Calculated properties

Calculations on SrBiSe₂F (P4/nmm) with HSE06 with spin-orbit coupling yield an E_inv (HSE06, negative for inverted bands) of 3.45 eV, a HSE06 band gap including spin–orbit coupling of 0.50 eV and a HSE06 topological band gap of 0.00 eV.
With HSE06 with spin-orbit coupling, we obtain for InGeTe (R-3m) an E_inv (HSE06, negative for inverted bands) of -0.32 eV, a HSE06 band gap including spin–orbit coupling of 0.02 eV and a HSE06 topological band gap of 0.02 eV.
Calculations on Sr₂TeI₂ (R3̄m) with HSE06 with spin-orbit coupling yield an E_inv (HSE06, negative for inverted bands) of 3.93 eV, a HSE06 band gap including spin–orbit coupling of 3.19 eV and a HSE06 topological band gap of 0.00 eV.
Calculations on Al₂TeSe₂ (I4₁md) with HSE06 with spin-orbit coupling yield an E_inv (HSE06, negative for inverted bands) of 3.08 eV and a HSE06 band gap including spin–orbit coupling of 3.00 eV.
With HSE06 with spin-orbit coupling, we obtain for Bi2Sb2S3 (R-3m) an E_inv (HSE06, negative for inverted bands) of -1.40 eV, a HSE06 band gap including spin–orbit coupling of 0.17 eV and a HSE06 topological band gap of 0.00 eV.
Calculations on Bi₂Te₃ (R3̄m) with HSE06 with spin-orbit coupling yield an E_inv (HSE06, negative for inverted bands) of -0.73 eV, a HSE06 band gap including spin–orbit coupling of 0.18 eV and a HSE06 topological band gap of 0.18 eV.
Calculations on Bi2GeTe4 (R-3m) with HSE06 with spin-orbit coupling yield an E_inv (HSE06, negative for inverted bands) of -0.24 eV.
Calculations on SrSbSe₂F (P4/nmm) with HSE06 with spin-orbit coupling yield an E_inv (HSE06, negative for inverted bands) of 4.14 eV, a HSE06 band gap including spin–orbit coupling of 0.08 eV and a HSE06 topological band gap of 0.00 eV.
With HSE06 with spin-orbit coupling, we obtain for Ag₂InAlTe₄ (I4̄) an E_inv (HSE06, negative for inverted bands) of 1.18 eV, a HSE06 band gap including spin–orbit coupling of 1.18 eV and a HSE06 topological band gap of 0.00 eV.
With HSE06 with spin-orbit coupling, we obtain for Sn₂TeI₂ (R3̄m) an E_inv (HSE06, negative for inverted bands) of 0.94 eV, a HSE06 band gap including spin–orbit coupling of 0.94 eV and a HSE06 topological band gap of 0.00 eV.
Calculations on GaGeSe (R-3m) with HSE06 with spin-orbit coupling yield an E_inv (HSE06, negative for inverted bands) of 0.76 eV, a HSE06 band gap including spin–orbit coupling of 0.76 eV and a HSE06 topological band gap of 0.00 eV.
Calculations on CuIn₂AsS₂ (I4̄m2) with HSE06 with spin-orbit coupling yield an E_inv (HSE06, negative for inverted bands) of 0.63 eV.
Calculations on SrPt3O6 (Cmmm) with HSE06 with spin-orbit coupling yield an E_inv (HSE06, negative for inverted bands) of 1.45 eV and a HSE06 band gap including spin–orbit coupling of 0.89 eV.